Relaxed structures from a DFT study of the reaction O-H* + ZrCp(NMe2)3 → O-Zr(C5H5)(NMe2)2* + HNMe2 (first ligand exchange) on hydroxylated monoclinic HfO2(-111), with 2.3 terminal OH, 2.3 bridging OH and 2.3 H2O per nm²

They can include metastable forms and reference structures, such as a clean host or a free molecule. Learned potentials proposed many of the starting structures, and made any amorphous part.

A slab (H24Hf36O84), relaxed in r2SCAN+rVV10 with the first 54 atoms held:
144
Lattice="11.8704 0 0 -4.9449 11.0328 0 0 0 32.5" pbc="T T F"
H 5.781 0.335 6.001
H 0.175 4.016 6.001
H 6.436 7.677 6
H 2.74 1.61 6.149
H 3.403 8.965 6.148
O 3.085 2.509 6.249
H 2.27 3.106 6.204
H 9.008 5.277 6.155
H 8.532 6.772 6.205
O 3.746 9.864 6.249
H 2.931 10.46 6.204
O -2.521 6.178 6.25
O 6.57 0.337 6.549
O 7.226 7.679 6.548
O 0.965 4.016 6.55
H 7.351 2.435 6.778
H 1.745 6.111 6.779
H -3.86 9.795 6.774
O 7.866 3.129 7.224
O 2.26 6.805 7.224
O -3.345 10.486 7.223
O 10.631 0.476 7.784
O 5.025 4.154 7.785
O -0.58 7.831 7.784
O 4.208 0.469 7.934
O -1.397 4.146 7.936
O 4.867 7.824 7.936
Hf 9.511 2.274 8.338
Hf 3.906 5.952 8.338
Hf -1.699 9.63 8.337
Hf 3.778 2.548 8.42
Hf -1.828 6.225 8.42
Hf 4.438 9.903 8.42
O 8.237 0.675 8.486
O 2.632 4.353 8.487
O -2.974 8.031 8.483
Hf 6.253 0.118 8.598
O 1.75 1.951 8.561
Hf 0.649 3.796 8.598
O 8.016 5.628 8.565
Hf 6.913 7.473 8.598
O 2.41 9.307 8.561
Hf 0.501 0.396 8.899
Hf 6.766 4.074 8.9
Hf 1.161 7.751 8.899
O 5.815 2.093 9.198
O 0.21 5.771 9.199
O 6.476 9.449 9.198
O -0.583 2.231 9.48
O 5.682 5.909 9.48
O 0.077 9.586 9.479
O 8.479 3.11 9.806
O 2.873 6.789 9.806
O -2.731 10.466 9.805
O 3.738 2.848 10.46
O -1.867 6.527 10.46
O 4.399 10.204 10.46
O 6.619 0.161 10.839
O 1.014 3.839 10.839
O 7.279 7.517 10.839
O 0.205 0.293 11.022
O 6.47 3.97 11.022
O 0.865 7.648 11.022
Hf 5.462 1.994 11.361
Hf -0.144 5.672 11.361
Hf 6.122 9.349 11.361
O 4.205 0.414 11.605
Hf -0.264 2.293 11.618
O -1.4 4.092 11.604
Hf 6.001 5.97 11.618
O 4.866 7.769 11.604
Hf 0.396 9.648 11.618
O 9.647 1.683 11.815
Hf 8.51 3.485 11.81
O 4.042 5.361 11.815
Hf 2.904 7.163 11.81
O -1.563 9.039 11.815
Hf -2.701 10.84 11.81
Hf 8.393 0.101 12.04
Hf 2.788 3.779 12.04
Hf -2.817 7.456 12.04
O 1.771 1.805 12.398
O 8.037 5.483 12.398
O 2.432 9.16 12.398
O 7.233 1.937 12.573
O 1.627 5.615 12.573
O -3.978 9.293 12.573
O 4.513 2.925 12.942
O -1.092 6.603 12.942
O 5.173 10.279 12.942
O -0.245 2.647 13.631
O 6.02 6.324 13.631
O 0.415 10.002 13.631
O 8.835 3.544 13.942
O 3.23 7.221 13.943
O -2.376 10.898 13.943
O 8.038 0 14.191
O 2.433 3.678 14.191
O -3.172 7.355 14.192
Hf 1.482 1.701 14.526
Hf 7.747 5.379 14.526
Hf 2.142 9.057 14.526
Hf 7.597 1.968 14.804
Hf 1.991 5.646 14.804
Hf -3.613 9.323 14.804
O 0.237 0.142 14.862
O 5.61 1.415 14.91
O 6.502 3.819 14.862
O 0.005 5.093 14.909
O 0.897 7.497 14.863
O 6.27 8.77 14.911
Hf 4.471 3.226 14.977
Hf -1.134 6.904 14.977
Hf 5.132 10.581 14.977
Hf -1.27 3.502 15.098
Hf 4.994 7.18 15.098
Hf -0.61 10.858 15.098
O 9.64 1.623 15.481
O 4.035 5.3 15.48
O -1.57 8.977 15.48
O 3.223 1.626 15.636
O 9.488 5.303 15.637
O 3.882 8.98 15.636
O 0.387 2.656 16.198
O 6.651 6.331 16.199
O 1.047 10.01 16.198
H 0.902 3.357 16.636
H 7.166 7.03 16.639
H 1.562 10.711 16.636
O 7.271 1.716 16.851
O 1.667 5.39 16.851
O -3.938 9.076 16.852
H 5.967 2.644 17.201
O 5.158 3.247 17.158
H 0.362 6.319 17.201
O -0.446 6.923 17.159
H 6.628 10.001 17.201
O 5.818 10.602 17.158
H 11.112 0.465 17.265
H 5.51 4.142 17.264
H -0.093 7.818 17.265
H 8.062 1.714 17.397
H 2.458 5.388 17.397
H -3.148 9.073 17.399

A slab (C11H47Hf36N3O84Zr), relaxed in r2SCAN+rVV10 with the first 54 atoms held:
182
Lattice="11.8704 0 0 -4.9449 11.0328 0 0 0 32.5" pbc="T T F"
H 5.781 0.335 6.001
H 0.175 4.016 6.001
H 6.436 7.677 6
H 2.74 1.61 6.149
H 3.403 8.965 6.148
O 3.085 2.509 6.249
H 2.27 3.106 6.204
H 9.008 5.277 6.155
H 8.532 6.772 6.205
O 3.746 9.864 6.249
H 2.931 10.46 6.204
O -2.521 6.178 6.25
O 6.57 0.337 6.549
O 7.226 7.679 6.548
O 0.965 4.016 6.55
H 7.351 2.435 6.778
H 1.745 6.111 6.779
H -3.86 9.795 6.774
O 7.866 3.129 7.224
O 2.26 6.805 7.224
O -3.345 10.486 7.223
O 10.631 0.476 7.784
O 5.025 4.154 7.785
O -0.58 7.831 7.784
O 4.208 0.469 7.934
O -1.397 4.146 7.936
O 4.867 7.824 7.936
Hf 9.511 2.274 8.338
Hf 3.906 5.952 8.338
Hf -1.699 9.63 8.337
Hf 3.778 2.548 8.42
Hf -1.828 6.225 8.42
Hf 4.438 9.903 8.42
O 8.237 0.675 8.486
O 2.632 4.353 8.487
O -2.974 8.031 8.483
Hf 6.253 0.118 8.598
O 1.75 1.951 8.561
Hf 0.649 3.796 8.598
O 8.016 5.628 8.565
Hf 6.913 7.473 8.598
O 2.41 9.307 8.561
Hf 0.501 0.396 8.899
Hf 6.766 4.074 8.9
Hf 1.161 7.751 8.899
O 5.815 2.093 9.198
O 0.21 5.771 9.199
O 6.476 9.449 9.198
O -0.583 2.231 9.48
O 5.682 5.909 9.48
O 0.077 9.586 9.479
O 8.479 3.11 9.806
O 2.873 6.789 9.806
O -2.731 10.466 9.805
O 3.74 2.844 10.445
O -1.867 6.54 10.468
O 4.41 10.214 10.454
O 6.611 0.154 10.842
O 1.013 3.839 10.837
O 7.293 7.532 10.839
O 0.202 0.279 11.026
O 6.472 3.977 11.021
O 0.863 7.663 11.026
Hf 5.464 1.989 11.347
Hf 6.14 9.339 11.342
Hf -0.151 5.683 11.363
O 4.859 7.771 11.531
O 4.204 0.408 11.62
Hf -0.263 2.287 11.605
O -1.403 4.091 11.585
Hf 6 5.982 11.607
Hf 0.378 9.66 11.686
O 9.654 1.668 11.823
Hf 8.51 3.485 11.806
O 4.054 5.372 11.843
Hf 2.904 7.189 11.797
O -1.574 9.037 11.819
Hf -2.693 10.827 11.827
Hf 8.382 0.097 12.019
Hf 2.79 3.787 12.009
Hf -2.812 7.459 12.067
O 1.781 1.784 12.384
O 8.044 5.494 12.389
O 2.415 9.186 12.392
O 1.633 5.643 12.548
O 7.232 1.927 12.55
O -3.982 9.298 12.621
O 4.502 2.897 12.902
O 5.149 10.184 12.94
O -1.084 6.614 12.957
O -0.24 2.66 13.597
O 6.079 6.498 13.595
O 0.358 9.954 13.733
O 8.858 3.519 13.914
O 3.236 7.265 13.915
O -2.328 10.864 14.03
O 2.424 3.7 14.112
O 8.059 0.028 14.175
O -3.125 7.401 14.24
Hf 1.48 1.72 14.491
Hf 7.745 5.385 14.491
Hf 2.12 9.07 14.511
O 6.483 3.83 14.594
O 0.19 0.166 14.745
Hf 1.999 5.653 14.745
Hf 7.607 1.994 14.773
O 0.016 5.076 14.834
Hf -3.577 9.371 14.846
Hf 4.479 3.287 14.906
Hf 5.154 10.573 14.911
O 5.643 1.447 15.037
Hf -1.099 6.871 15.023
O 0.923 7.477 14.955
Hf -1.252 3.51 15.071
Hf 5 7.202 15.087
O 6.359 8.802 15.176
O 4.023 5.344 15.368
Hf -0.612 10.956 15.368
O 9.667 1.618 15.486
O 3.234 1.743 15.523
O 9.469 5.267 15.574
O 3.907 9 15.627
O -1.588 8.88 15.804
O 6.516 6.104 16.132
O 0.411 2.67 16.154
O 1.202 10.038 16.162
H 0.945 3.396 16.548
H 1.716 10.663 16.684
O 7.417 2.219 16.834
O 1.732 5.109 16.761
H 6.962 6.516 16.903
O -3.515 10.081 16.852
H 10.183 0.839 17.023
O 5.245 3.585 17.02
H 5.559 4.508 16.977
H -3.156 7.279 16.964
H 6.096 3.041 17.099
H 0.378 5.905 17.128
O -0.514 6.362 17.113
H -4.317 10.551 17.12
O 5.535 10.95 17.234
H 2.534 5.096 17.293
H 8.179 2.453 17.369
N 3.994 0.143 17.7
H 2.131 1.205 17.665
H -0.531 7.047 17.848
H 1.36 8.532 17.83
H 4.865 10.538 17.792
H 3.553 2.221 17.899
C 8.369 7.246 17.994
H 6.617 8.657 18.002
C 3.108 1.254 18.138
Zr -2.021 9.236 18.222
H 5.729 1.231 18.289
H 0.938 10.506 18.438
C 5.199 0.307 18.54
C 7.147 7.845 18.476
H -2.373 5.476 18.734
C 1.103 8.151 18.817
C 8.664 6.15 18.861
H 1.467 7.116 18.889
N -0.337 8.211 19.038
H 2.969 1.203 19.222
H -4.66 10.527 19.202
H 4.922 0.369 19.6
C 6.774 7.167 19.631
H 1.641 8.729 19.582
C 7.708 6.128 19.868
N -2.764 10.009 19.967
C -4.085 10.583 20.124
H -0.403 6.404 20.15
H 5.926 7.409 20.258
C -0.641 7.47 20.269
H 0.922 0.607 20.423
H -1.696 7.539 20.534
H 7.684 5.441 20.703
H 7.216 10.046 20.897
H -0.042 7.853 21.106
H -0.983 9.859 21.087
C -2.012 10.198 21.195
H 2.957 0.228 21.478
H -2.471 9.65 22.03

A slab (C11H47Hf36N3O84Zr), relaxed in r2SCAN+rVV10 with the first 54 atoms held:
182
Lattice="11.8704 0 0 -4.9449 11.0328 0 0 0 32.5" pbc="T T F"
H 5.781 0.335 6.001
H 0.175 4.016 6.001
H 6.436 7.677 6
H 2.74 1.61 6.149
H 3.403 8.965 6.148
O 3.085 2.509 6.249
H 2.27 3.106 6.204
H 9.008 5.277 6.155
H 8.532 6.772 6.205
O 3.746 9.864 6.249
H 2.931 10.46 6.204
O -2.521 6.178 6.25
O 6.57 0.337 6.549
O 7.226 7.679 6.548
O 0.965 4.016 6.55
H 7.351 2.435 6.778
H 1.745 6.111 6.779
H -3.86 9.795 6.774
O 7.866 3.129 7.224
O 2.26 6.805 7.224
O -3.345 10.486 7.223
O 10.631 0.476 7.784
O 5.025 4.154 7.785
O -0.58 7.831 7.784
O 4.208 0.469 7.934
O -1.397 4.146 7.936
O 4.867 7.824 7.936
Hf 9.511 2.274 8.338
Hf 3.906 5.952 8.338
Hf -1.699 9.63 8.337
Hf 3.778 2.548 8.42
Hf -1.828 6.225 8.42
Hf 4.438 9.903 8.42
O 8.237 0.675 8.486
O 2.632 4.353 8.487
O -2.974 8.031 8.483
Hf 6.253 0.118 8.598
O 1.75 1.951 8.561
Hf 0.649 3.796 8.598
O 8.016 5.628 8.565
Hf 6.913 7.473 8.598
O 2.41 9.307 8.561
Hf 0.501 0.396 8.899
Hf 6.766 4.074 8.9
Hf 1.161 7.751 8.899
O 5.815 2.093 9.198
O 0.21 5.771 9.199
O 6.476 9.449 9.198
O -0.583 2.231 9.48
O 5.682 5.909 9.48
O 0.077 9.586 9.479
O 8.479 3.11 9.806
O 2.873 6.789 9.806
O -2.731 10.466 9.805
O 3.743 2.846 10.443
O -1.868 6.54 10.468
O 4.412 10.216 10.459
O 6.612 0.154 10.844
O 1.012 3.841 10.834
O 7.293 7.54 10.845
O 0.203 0.276 11.028
O 6.472 3.979 11.02
O 0.862 7.661 11.026
Hf 5.466 1.988 11.347
Hf -0.152 5.682 11.362
Hf 6.132 9.347 11.357
O 4.857 7.772 11.53
O 4.205 0.408 11.619
Hf -0.267 2.288 11.601
O -1.405 4.092 11.578
Hf 6.001 5.987 11.608
Hf 0.381 9.659 11.682
O 9.654 1.671 11.825
Hf 8.508 3.489 11.803
O 4.057 5.372 11.843
Hf 2.903 7.188 11.797
O -1.574 9.035 11.815
Hf -2.69 10.823 11.824
Hf 8.388 0.094 12.029
Hf 2.792 3.79 12.002
Hf -2.812 7.457 12.069
O 1.785 1.784 12.367
O 8.039 5.498 12.387
O 2.414 9.182 12.388
O 7.234 1.928 12.546
O 1.632 5.64 12.547
O -3.977 9.297 12.639
O 4.497 2.893 12.902
O -1.087 6.609 12.959
O 5.152 10.187 12.96
O -0.233 2.674 13.59
O 6.082 6.513 13.597
O 0.354 9.948 13.73
O 8.852 3.535 13.907
O 3.233 7.257 13.911
O -2.316 10.866 14.031
O 2.425 3.697 14.106
O 8.039 0.022 14.177
O -3.126 7.403 14.241
Hf 1.484 1.725 14.458
Hf 7.74 5.386 14.491
Hf 2.125 9.063 14.506
O 6.474 3.833 14.582
O 0.207 0.167 14.712
Hf 1.995 5.649 14.743
Hf 7.607 1.996 14.761
O 0.012 5.064 14.84
Hf -3.586 9.374 14.84
Hf 4.474 3.287 14.906
O 5.631 1.452 15.026
Hf -1.102 6.864 15.025
O 0.921 7.47 14.953
Hf 5.136 10.602 14.96
Hf -1.268 3.502 15.065
Hf 4.999 7.21 15.091
O 6.38 8.801 15.224
O 9.657 1.615 15.428
O 4.019 5.345 15.366
Hf -0.598 10.959 15.354
O 3.215 1.739 15.539
O 9.463 5.269 15.578
O 3.908 8.995 15.604
O -1.6 8.871 15.819
O 6.5 6.088 16.139
O 0.396 2.63 16.164
O 1.197 10.028 16.153
H 0.928 3.362 16.55
H 1.733 10.612 16.699
O 7.431 2.238 16.807
O 1.731 5.077 16.756
H 6.945 6.502 16.907
H -3.307 7.399 16.901
O -3.552 10.171 16.929
H 1.496 0.098 16.959
O 5.261 3.597 17.014
H 5.574 4.52 16.952
H 6.114 3.06 17.105
H 0.386 5.878 17.114
O -0.501 6.346 17.108
H 10.811 0.79 17.17
H 6.645 10.475 17.209
O 5.733 10.862 17.157
H 2.533 5.077 17.287
H 8.216 2.268 17.357
N 3.994 0.151 17.701
H 2.213 1.397 17.699
H 1.379 8.478 17.79
H -0.505 7.02 17.854
H 3.706 2.242 17.988
C 8.297 7.365 17.955
H 6.449 8.656 18.086
H 5.802 1.145 18.242
C 3.187 1.301 18.179
Zr -1.967 9.207 18.231
H 0.91 10.42 18.434
C 5.222 0.26 18.525
C 7.067 7.881 18.511
H -2.302 5.656 18.623
C 8.719 6.294 18.809
C 1.145 8.109 18.787
H 1.509 7.074 18.86
N -0.292 8.17 19.045
H 3.018 1.209 19.256
H -4.614 10.488 19.275
H 1.704 8.694 19.529
H 4.965 0.364 19.586
C 6.817 7.194 19.688
C 7.833 6.223 19.874
N -2.692 9.986 19.982
H -0.326 6.37 20.168
C -4.01 10.559 20.176
C -0.558 7.438 20.289
H 5.996 7.388 20.365
H 1.005 0.585 20.468
H -1.603 7.514 20.586
H 7.907 5.543 20.712
H 7.318 10.029 20.971
H 0.071 7.822 21.103
H -0.888 9.832 21.067
C -1.914 10.17 21.194
H 3.061 0.199 21.482
H -2.357 9.62 22.037

A slab (C11H47Hf36N3O84Zr), relaxed in r2SCAN+rVV10 with the first 54 atoms held:
182
Lattice="11.8704 0 0 -4.9449 11.0328 0 0 0 32.5" pbc="T T F"
H 5.781 0.335 6.001
H 0.175 4.016 6.002
H 6.436 7.677 6
H 2.74 1.61 6.149
H 3.403 8.965 6.148
O 3.085 2.509 6.249
H 2.27 3.106 6.204
H 9.008 5.277 6.155
H 8.532 6.772 6.205
O 3.746 9.864 6.249
H 2.931 10.46 6.204
O -2.521 6.178 6.25
O 6.57 0.337 6.549
O 7.226 7.679 6.548
O 0.965 4.016 6.55
H 7.351 2.435 6.778
H 1.745 6.111 6.779
H -3.86 9.795 6.774
O 7.866 3.129 7.224
O 2.26 6.805 7.224
O -3.345 10.486 7.223
O 10.631 0.476 7.784
O 5.025 4.154 7.785
O -0.58 7.831 7.784
O 4.208 0.469 7.934
O -1.397 4.146 7.936
O 4.867 7.824 7.936
Hf 9.511 2.274 8.338
Hf 3.906 5.952 8.338
Hf -1.699 9.63 8.337
Hf 3.778 2.548 8.42
Hf -1.828 6.225 8.42
Hf 4.438 9.903 8.42
O 8.237 0.675 8.486
O 2.632 4.353 8.487
O -2.974 8.031 8.483
Hf 6.253 0.118 8.598
O 1.75 1.951 8.561
Hf 0.649 3.796 8.598
O 8.016 5.628 8.565
Hf 6.913 7.473 8.598
O 2.41 9.307 8.561
Hf 0.501 0.396 8.899
Hf 6.766 4.074 8.9
Hf 1.161 7.751 8.899
O 5.815 2.093 9.198
O 0.21 5.771 9.199
O 6.476 9.449 9.198
O -0.583 2.231 9.48
O 5.682 5.909 9.48
O 0.077 9.586 9.479
O 8.479 3.11 9.806
O 2.873 6.789 9.806
O -2.731 10.466 9.805
O 3.74 2.847 10.466
O -1.866 6.528 10.458
O 4.399 10.2 10.46
O 6.618 0.171 10.845
O 1.016 3.834 10.844
O 7.279 7.52 10.836
O 0.203 0.29 11.021
O 6.473 3.968 11.025
O 0.863 7.649 11.021
Hf 5.45 2 11.369
Hf -0.14 5.674 11.363
Hf 6.125 9.346 11.361
O 4.202 0.413 11.605
Hf -0.265 2.291 11.618
O -1.398 4.093 11.602
Hf 6.001 5.973 11.619
O 4.864 7.77 11.6
Hf 0.394 9.651 11.618
O 9.637 1.683 11.806
Hf 8.516 3.493 11.801
O 4.047 5.358 11.819
Hf 2.903 7.159 11.81
O -1.563 9.043 11.815
Hf -2.703 10.839 11.813
Hf 8.397 0.092 12.034
Hf -2.816 7.46 12.039
Hf 2.794 3.776 12.055
O 1.766 1.801 12.399
O 8.04 5.487 12.389
O 2.425 9.161 12.389
O 7.232 1.939 12.596
O 1.634 5.613 12.564
O -3.98 9.293 12.576
O -1.094 6.615 12.935
O 5.172 10.278 12.945
O 4.518 2.906 12.966
O -0.276 2.61 13.632
O 6.031 6.346 13.625
O 0.414 10.013 13.639
O 8.84 3.549 13.924
O 3.226 7.235 13.938
O -2.379 10.89 13.95
O 2.421 3.666 14.188
O -3.17 7.358 14.193
O 3.088 11.029 14.189
Hf 1.473 1.705 14.522
Hf 7.749 5.387 14.514
Hf 2.142 9.041 14.518
Hf 7.598 1.977 14.736
O -0.021 5.079 14.841
Hf 1.99 5.629 14.813
Hf -3.617 9.324 14.815
O 0.229 0.146 14.88
O 6.512 3.816 14.857
O 0.898 7.479 14.863
O 6.266 8.777 14.918
O 5.643 1.403 15.012
Hf 4.469 3.233 15.032
Hf -1.132 6.895 14.976
Hf 5.128 10.58 14.982
Hf -1.274 3.506 15.099
Hf 4.984 7.184 15.096
Hf -0.616 10.841 15.115
O 4.054 5.303 15.399
O 9.572 1.631 15.511
O -1.569 8.971 15.488
O 3.221 1.624 15.612
O 9.478 5.297 15.638
O 3.876 8.988 15.636
O 0.393 2.692 16.192
O 6.663 6.338 16.178
O 1.042 9.934 16.199
H 0.895 3.454 16.561
H 7.172 7.032 16.634
H 1.569 10.538 16.738
O 1.662 5.228 16.787
O 7.254 1.908 16.946
O -3.942 9.09 16.861
H 5.489 4.304 17.045
H 0.381 6.164 17.15
O -0.415 6.798 17.142
H 6.433 2.477 17.166
O 5.13 3.412 17.168
H 6.618 9.995 17.203
O 5.798 10.587 17.165
H 11.078 0.45 17.309
H -0.042 7.672 17.322
H -3.163 9.134 17.423
H 4.688 0.943 17.462
H 2.396 5.074 17.468
H 7.944 2.136 17.579
H 2.216 1.874 17.937
H 7.24 4.729 17.912
H 3.622 6.93 17.896
H 5.124 6.006 18.09
C 4.213 1.019 18.427
H 8.581 3.761 18.549
C 4.169 6.241 18.574
C 2.927 1.554 18.684
C 7.664 4.322 18.831
N 3.396 5.043 18.859
H 1.635 6.144 19.29
H 8.033 5.176 19.424
Zr 4.624 3.329 19.473
H 4.402 6.825 19.477
N 6.728 3.518 19.577
C 4.849 0.751 19.656
C 2.29 5.384 19.745
H 5.851 0.368 19.785
H 1.673 4.503 19.94
C 2.779 1.633 20.084
H 8.216 2.267 20.421
H 1.909 2.001 20.608
C 3.969 1.145 20.684
C 7.401 2.947 20.727
H 2.632 5.776 20.713
H 5.901 5.486 20.958
H 6.707 2.384 21.352
H 7.858 3.724 21.36
N 4.478 4.007 21.459
H 4.171 1.084 21.741
C 5.24 5.201 21.78
H 4.587 6.06 22.002
H 3.01 2.825 22.409
C 3.663 3.672 22.604
H 5.867 5.045 22.672
H 3.021 4.516 22.903
H 4.283 3.428 23.483

A slab (C11H47Hf36N3O84Zr), relaxed in r2SCAN+rVV10 with the first 54 atoms held:
182
Lattice="11.8704 0 0 -4.9449 11.0328 0 0 0 32.5" pbc="T T F"
H 5.781 0.335 6.001
H 0.175 4.016 6.002
H 6.436 7.677 6
H 2.74 1.61 6.149
H 3.403 8.965 6.148
O 3.085 2.509 6.249
H 2.27 3.106 6.204
H 9.008 5.277 6.155
O -2.521 6.178 6.25
H 8.532 6.772 6.204
O 3.746 9.864 6.249
H 2.93 10.46 6.204
O 6.57 0.337 6.549
O 7.226 7.679 6.548
O 0.964 4.016 6.55
H 7.351 2.435 6.778
H 1.745 6.111 6.779
H -3.86 9.795 6.774
O 7.866 3.129 7.224
O 2.26 6.805 7.224
O -3.345 10.486 7.223
O 10.631 0.476 7.784
O 5.026 4.154 7.785
O -0.58 7.831 7.784
O 4.208 0.469 7.934
O -1.398 4.146 7.936
O 4.867 7.824 7.936
Hf 9.511 2.274 8.338
Hf 3.906 5.952 8.338
Hf -1.699 9.63 8.337
Hf 3.778 2.548 8.42
Hf -1.828 6.225 8.42
Hf 4.438 9.903 8.42
O 8.237 0.675 8.486
O 2.632 4.353 8.487
O -2.974 8.031 8.483
Hf 6.253 0.118 8.598
O 1.75 1.951 8.561
Hf 0.649 3.796 8.598
O 8.016 5.628 8.565
Hf 6.913 7.473 8.598
O 2.41 9.307 8.561
Hf 0.501 0.396 8.9
Hf 6.766 4.074 8.9
Hf 1.161 7.751 8.899
O 5.815 2.093 9.198
O 0.21 5.771 9.199
O 6.476 9.449 9.198
O -0.583 2.231 9.48
O 5.682 5.909 9.48
O 0.077 9.586 9.479
O 8.479 3.11 9.806
O 2.873 6.789 9.806
O -2.731 10.466 9.805
O 3.737 2.846 10.463
O -1.867 6.522 10.461
O 4.398 10.2 10.46
O 6.617 0.161 10.839
O 1.014 3.839 10.841
O 7.279 7.516 10.84
O 0.206 0.291 11.021
O 6.47 3.971 11.022
O 0.865 7.646 11.022
Hf 5.458 1.996 11.365
Hf -0.141 5.671 11.361
Hf 6.122 9.349 11.36
O 4.206 0.413 11.612
Hf -0.264 2.292 11.617
O -1.399 4.092 11.612
Hf 6 5.97 11.622
O 4.867 7.769 11.611
Hf 0.396 9.646 11.617
O 9.645 1.684 11.809
Hf 8.509 3.486 11.809
O 4.04 5.361 11.811
Hf 2.905 7.161 11.811
O -1.566 9.037 11.809
Hf -2.701 10.839 11.808
Hf 8.392 0.102 12.036
Hf 2.791 3.777 12.047
Hf -2.817 7.454 12.039
O 1.771 1.803 12.398
O 8.034 5.482 12.402
O 2.431 9.159 12.395
O 7.232 1.939 12.572
O 1.629 5.614 12.578
O -3.979 9.292 12.575
O 4.516 2.932 12.948
O -1.087 6.608 12.94
O 5.178 10.289 12.939
O -0.254 2.631 13.63
O 6.008 6.309 13.639
O 0.406 9.978 13.631
O 8.826 3.537 13.942
O 3.226 7.226 13.947
O -2.38 10.894 13.94
O 2.426 3.668 14.196
O -3.171 7.353 14.186
O 3.092 11.029 14.181
Hf 1.48 1.699 14.524
Hf 7.74 5.376 14.533
Hf 2.139 9.054 14.524
Hf 7.587 1.959 14.796
Hf 1.992 5.64 14.807
Hf -3.618 9.319 14.797
O 0.24 0.138 14.889
O 5.606 1.401 14.878
O 6.505 3.808 14.909
O 0 5.086 14.897
O 0.899 7.492 14.887
O 6.263 8.77 14.899
Hf 4.475 3.235 14.997
Hf -1.136 6.897 14.973
Hf 5.129 10.578 14.97
Hf -1.278 3.498 15.092
Hf 4.99 7.173 15.113
Hf -0.613 10.853 15.093
O 9.636 1.619 15.486
O 4.028 5.296 15.456
O -1.578 8.975 15.489
O 3.209 1.614 15.647
O 9.487 5.3 15.633
O 3.882 8.992 15.632
O 0.383 2.667 16.2
O 6.698 6.379 16.18
O 1.046 10.017 16.201
H 0.89 3.4 16.598
H 7.206 7.118 16.568
H 1.566 10.735 16.611
O 7.282 1.611 16.845
O 1.659 5.347 16.849
O -3.951 9.02 16.849
O 5.127 3.106 17.116
H 11.132 0.452 17.25
H 5.959 2.555 17.175
H 0.354 6.278 17.178
O -0.447 6.898 17.159
H -0.073 7.787 17.242
H 6.617 9.981 17.205
O 5.817 10.593 17.172
H 8.113 1.61 17.33
H 2.423 5.374 17.444
H -3.145 9.004 17.374
H 3.497 7.391 17.625
H 4.566 2.919 17.917
H 5.089 6.67 18.005
H 2.206 2.139 18.05
H 6.816 5.143 18.253
C 4.17 7.07 18.439
H 4.132 0.711 18.597
C 2.328 2.612 19.034
H 1.942 3.633 18.959
H 1.605 6.915 18.965
H 4.42 7.991 18.988
H 6.9 2.664 19.242
C 6.741 4.877 19.3
N 3.525 6.081 19.282
N 3.729 2.607 19.452
C 4.211 1.243 19.56
H 1.697 2.067 19.751
C 6.77 3.565 19.823
C 2.269 6.627 19.789
H 5.254 1.216 19.873
H 3.621 0.668 20.288
Zr 4.385 4.436 20.26
H 6.473 6.842 20.311
C 6.549 5.767 20.382
H 1.742 5.897 20.404
H 2.439 7.53 20.396
C 6.601 3.639 21.224
C 6.461 5.003 21.573
H 6.565 2.804 21.91
H 2.742 2.35 22.026
N 3.294 4.368 21.998
H 3.758 6.395 22.321
H 6.31 5.389 22.57
C 2.727 3.226 22.676
C 3.299 5.546 22.839
H 1.683 3.413 22.969
H 2.277 5.85 23.109
H 3.28 2.978 23.596
H 3.855 5.384 23.775
